Computed values

r2SCAN meta-GGA gives the recoil ejection of Si from the surface of OH-bearing amorphous SiO2, rearranged (kick along the outward normal to the Si atom and not to its ligands, which has 4 Si-O bonds to the surface or its ligands and lies 2.57 Å below the highest atom, 1.45 nm² cell at 0 K) (remark: a learned potential made the glass) a mean length of its Si-O bonds to the surface or its ligands (before the kick) of 1.62 Å, an atoms-in-molecules (AIM) charge on the kicked Si before the impulse of 3.23 e and an average QTAIM charge of the O atoms directly bonded to it before the impulse of -1.57 e.